r2SCAN+U+rVV10 run on Rb2LiCoBr6 in P-3m1 finished: 4p-projected electron count per Rb site in the occupied bands = 6.0, mean energy of the filled rubidium 4p states measured from the valence band edge = -9.47 eV, 3d-projected electron count per Co site in the occupied bands = 7.1, mean energy of the filled cobalt 3d states measured from the valence band edge = -4.60 eV, 4p-projected electron count per Br site in the occupied bands = 5.6, mean energy of the filled bromine 4p states measured from the valence band edge = -1.53 eV